{"compound": "niobium monosulfide", "space_group": "No. 156", "system": "Cu_{Nb}, 1 of 18 replaced", "method": "MACE-MPA-0 (machine-learned potential)", "substitution energy [eV]": 1.67}
{"compound": "US2O9", "space_group": "No. 2", "system": "P_{O} (site 1 of 9), 1 of 18 replaced", "method": "MACE-MPA-0 (machine-learned potential)", "substitution energy [eV]": 5.01}
{"compound": "stannite Cu2HgSiTe4", "system": "W_{Hg}, 1 of 4 replaced", "method": "SevenNet-l3i5+D3(BJ) (machine-learned potential)", "substitution energy [eV]": 3.29}
{"compound": "Ga2AlAs2Sb", "space_group": "P3m1", "system": "Te substituting for As (site 1 of 4), 1 in 12", "method": "N12", "remark": "doubtful", "substitution energy [eV]": 0.59}
{"compound": "Ga8P2As3Sb3", "space_group": "No. 6", "system": "Ge_{Ga} (site 1 of 8), 1 of 16 replaced", "method": "PET-OMAD-S (machine-learned potential)", "substitution energy [eV]": 0.85}
{"compound": "SrFeGa4", "space_group": "No. 51", "system": "Al_{Ga} (4-fold site), 1 of 16 replaced", "method": "GGA-PBEsol", "remark": "doubtful: a label or description may not fit the structure that was computed", "substitution energy [eV]": -0.03}
{"compound": "SrZn11", "space_group": "No. 141", "system": "Hg_{Zn} (site 1 of 3), 1 of 22 replaced", "method": "GGA-PBEsol", "substitution energy [eV]": 0.02}
{"compound": "La3Sc2Ge3", "space_group": "No. 193", "system": "Hf_{Sc}, 1 of 8 replaced", "method": "GGA-PBEsol", "substitution energy [eV]": 0.60}
{"compound": "SrMgPdZn", "space_group": "R3m", "system": "K substituting for Sr, 1 in 13", "method": "HSE", "substitution energy [eV]": 1.16}
{"compound": "famatinite Cu3SbS4", "space_group": "I-42m", "system": "Co substituting for Sb, 1 in 4", "method": "PET-OMat-S (machine-learned potential)", "substitution energy [eV]": 0.01}
{"compound": "Mg2C3", "space_group": "C2/m", "system": "Si substituting for C (5-fold site), 1 in 36", "method": "r2SCAN+rVV10", "substitution energy [eV]": 2.53}
{"compound": "SrTiSi2O7", "space_group": "No. 63", "system": "Sn_{Si}, 1 of 8 replaced", "method": "r2SCAN+rVV10", "remark": "doubtful: the cell isn't fully relaxed", "substitution energy [eV]": 5.53}
{"compound": "CuHg2AlTe4", "space_group": "No. 31", "system": "Sn_{Al}, 1 of 4 replaced", "method": "GGA-PBEsol", "remark": "doubtful", "substitution energy [eV]": 1.12}
{"compound": "γ-InSe", "space_group": "R3m", "system": "Zn substituting for Se (site 2 of 2), 1 in 14", "method": "PET-OMat-S+D3(BJ) (machine-learned potential)", "substitution energy [eV]": 2.74}
{"compound": "LiIrSn4", "space_group": "No. 69", "system": "Au_{Li}, 1 of 4 replaced", "method": "r²SCAN", "substitution energy [eV]": 1.36}
{"compound": "GeSi15", "space_group": "No. 146", "system": "Sb_{Si} (site 5 of 7), 1 of 30 replaced", "method": "r2SCAN-L", "remark": "doubtful: it includes the strain energy of another functional's geometry", "substitution energy [eV]": 0.71}
{"compound": "La3Pt4", "space_group": "No. 148", "system": "Y_{La}, 1 of 12 replaced", "method": "GGA-PBEsol", "substitution energy [eV]": -0.16}
{"compound": "M-type GdTaO4", "space_group": "C2/c", "system": "Zr substituting for Gd, 1 in 4", "method": "GGA-PBEsol", "substitution energy [eV]": 2.02}
{"compound": "Nb3WAl2C2", "space_group": "No. 156", "system": "B_{C} (next to 6 Nb), 1 of 8 replaced", "method": "PET-OMat-S (machine-learned potential)", "substitution energy [eV]": 0.30}
{"compound": "Au5Sn", "space_group": "No. 155", "system": "Fe_{Au} (next to 9 Au and 3 Sn), 1 of 20 replaced", "method": "HSE", "substitution energy [eV]": 0.18}
{"compound": "RhPdGa", "space_group": "No. 107", "system": "Co_{Pd}, 1 of 9 replaced", "method": "SevenNet-l3i5 (machine-learned potential)", "remark": "doubtful: it relaxed to a cell whose proportions differ from the given one's by over 8%", "substitution energy [eV]": 0.56}
{"compound": "Ga5AlSb6", "space_group": "No. 25", "system": "Zn_{Ga} (site 2 of 3), 1 of 10 replaced", "method": "DFT-LDA", "substitution energy [eV]": 0.41}
{"compound": "Pb2CdS2Se", "space_group": "No. 139", "system": "Bi_{Pb}, 1 of 10 replaced", "method": "BEEF-vdW", "remark": "doubtful: it includes the strain energy of another functional's geometry", "substitution energy [eV]": 0.84}
{"compound": "NbSe2IBr", "space_group": "No. 2", "system": "Cl_{I}, 1 of 6 replaced", "method": "r2SCAN+D3(BJ)", "substitution energy [eV]": -0.70}